Simulation summary

According to DFT (PBEsol), YSi₂NbO₈ [I4̄m2] has a calculated maximum bandgap in the neighbourhood of the Fermi energy of 2.584 eV and a calculated energy separation between the highest filled and lowest empty states of 2.584 eV.
According to HSE03, Pr₂TiAlO₆ (praseodymium titanium aluminum oxide) [R3̄] has a magnetic moment per atom of 0.5 μB per atom.
At the rev-vdW-DF2 level, a nanosheet of ScGeBiTe₄ [R3m] (1 layer) (remark: doubtful) shows an electron affinity χ of 3.9 eV.
At the HSEsol level, Sb substituting for Nb (site 1 of 2) in NbWCrN3 [P3m1] (25% Sb) shows a total spin magnetic moment of the cell of 7.389 Bohr magnetons and a maximum local spin moment of 2.362 Bohr magnetons.
According to HSE06 hybrid DFT, Cs₃CuO (cesium copper oxide) [P6₃/mmc] has a calculated maximum bandgap in the neighbourhood of the Fermi energy of 2.380 eV and a calculated energy separation between the highest filled and lowest empty states of 2.380 eV.
In experiments on Al2O3 (C2/m), the band gap is 7.4 eV (θ). At the HSE06@PBE level, theta-alumina shows a calculated maximum bandgap in the neighbourhood of the Fermi energy of 6.708 eV and a calculated energy separation between the highest filled and lowest empty states of 6.708 eV.
According to DFT (PBE), Zn substituting for B in BN [F-43m] (3.7% Zn) has an a-axis length of 3.662 Å, an average of the 4 shortest interatomic distances from the doping site of 1.823 Å and a lattice volume change on a per-atom basis of 3.116 %.
At the DFT (PBEsol) level, niobium at the zirconium position (Nb_Zr) in B1 zirconium nitride (1 in 16) shows a density of states within about 0.4 eV of the Fermi energy of 0.310 states/eV per atom.
At the DFT-LDA level, the (001) surface of rock-salt zirconium carbide [Fm3̄m] (14.0 Å film) shows a density of states within about 0.2 eV of the Fermi energy of 0.164 states/eV per atom.
According to PBE+D3, AlInP₂ (aluminum indium phosphide) [Cm] (remark: doubtful: it includes the strain energy of another functional's geometry) has an enthalpy of mixing ΔH_mix from the P63mc end members InP and AlP of 0.362 meV/atom.
According to HSE06 hybrid DFT, a nanosheet of CdCl₂ (cadmium chloride) [R3̄m] (1 layer) has an E_vac − E_VBM of 8.9 eV.
According to DFT (PBEsol), BAlNP [Pmc2₁] has a calculated density of 2.983 g/cm3, an average nearest-neighbor distance of 1.774 Å, an a-axis length of 3.223 Å, a unit cell dimension b of 5.718 Å, a cell length c of 5.001 Å and an avg. distance from B to its 2 NNs of 1.608 Å.